Density: calculated and measured

HfSnS3 (Pnma). Calculations give 5.29 g/cm³ with r2SCAN meta-GGA, 5.17 g/cm³ with HSE06 hybrid DFT and 5.707 g/cm³ with DFT (PBEsol). Experiment gives 5.578 g/cm³ (orthorhombic, calculated from X-ray cell).

fluorite-type PtAl2. Calculations give 8.069 g/cm³ with DFT (PBEsol), 8.04 g/cm³ with r2SCAN meta-GGA and 7.874 g/cm³ with DFT (PBE). In the lab it is 7.963 g/cm³ (X-ray).

FeO(OH)·H2O (P21/c). Calculations give 3.53 g/cm³ with r2SCAN+U+rVV10. In the lab it is 3120 kg/m³, or 3.12 g/cm³ (monoclinic).

Bi12SiO20 (I23). Calculations give 9.02 g/cm³ with HSE06 hybrid DFT, 9.08 g/cm³ with r2SCAN meta-GGA and 9.29 g/cm³ with r2SCAN+rVV10. In the lab it is 9.21 g/cm³ (single crystal, 298 K).

Nb3B2 (P4/mbm). Calculations give 7.86 g/cm³ with r2SCAN meta-GGA, 7.839 g/cm³ with DFT (PBE) and 8.025 g/cm³ with DFT (PBEsol). In the lab it is 8 g/cm³ (X-ray), 7.99 g/cm³ (D5a, tetragonal, calculated from lattice constants, X-ray), 7.95 g/cm³ (tetragonal, theoretical density) and 7.906 g/cm³ (X-ray density).

NaOCN (R3m). Calculations give 1.87 g/cm³ with PBE0, 1.862 g/cm³ with HSE06 hybrid DFT and 1.94 g/cm³ with r2SCAN meta-GGA. In the lab it is 1.937 g/cm³ (F5_1 type).

Nb2Se3 (P21/m). Calculations give 6.817 g/cm³ with DFT (PBE), 7.19 g/cm³ with DFT (PBEsol) and 6.8 g/cm³ with r2SCAN meta-GGA. In the lab it is 7.012 g/cm³ (Mo2S3 type, X-ray density, X-ray diffraction).

B1 TlCl. Calculations give 6.287 g/cm³ with DFT (PBEsol), 6.18 g/cm³ with r2SCAN+rVV10 and 6.16 g/cm³ with HSEsol. Experiment gives 6.37 g/cm³ (NaCl structure).

defect chalcopyrite HgIn2Te4. Calculations give 6.476 g/cm³ with DFT (PBEsol), 5.99 g/cm³ with DFT (PBE) and 6.15 g/cm³ with r2SCAN meta-GGA. Measurements give 6.3 g/cm³ (defect chalcopyrite, structure assignment marked uncertain).

(NH4)2PtCl6 (Fm-3m). Calculations give 3.21 g/cm³ with r2SCAN+rVV10. Measurements give 3.065 g/cm³ (I1_1 cubic) and 3.06 g/cm³ (288 to 298 K).

PrMn2Si2 (I4/mmm). Calculations give 6.58 g/cm³ with DFT (PBEsol), 5.65 g/cm³ with r2SCAN meta-GGA and 6.08 g/cm³ with DFT (PBE). Experiment gives 5.94 g/cm³ (ThCr2Si2 type, powder, 293 K, from lattice constants, neutron diffraction).

antifluorite K2O. Calculations give 2.43 g/cm³ with r2SCAN meta-GGA, 2.293 g/cm³ with DFT (PBE) and 2.447 g/cm³ with DFT (PBEsol). Experiment gives 2.3 g/cm³ (298 K), 2.32 g/cm³ (cubic, 298 K), 2.35 g/cm³ and 2.33 g/cm³ (298 K).

LiYP4O12 (C2/c). Calculations give 3.11 g/cm³ with r2SCAN+rVV10 and 3.09 g/cm³ with r2SCAN meta-GGA. Experiment gives 3.106 g/cm³ (single crystal, 298 K, single-crystal X-ray diffraction).

KSmO2 (R-3m). Calculations give 5.39 g/cm³ with r2SCAN meta-GGA, 5.37 g/cm³ with HSE06 hybrid DFT and 5.548 g/cm³ with DFT (PBEsol). Experiment gives 5.45 g/cm³ (α-NaFeO2 type, X-ray density) and 5.43 g/cm³ (α-NaFeO2 type, powder, directly measured, not X-ray density).

Cu4NiGe2S7 (C2). Calculations give 4.49 g/cm³ with r2SCAN meta-GGA. In the lab it is 4.44 g/cm³ (monoclinic, calculated from X-ray cell).

Ba2SnS4 (Pna21). Calculations give 4.17 g/cm³ with r2SCAN+rVV10. Experiment gives 4.18 g/cm³ (orthorhombic, calculated from lattice parameters, X-ray).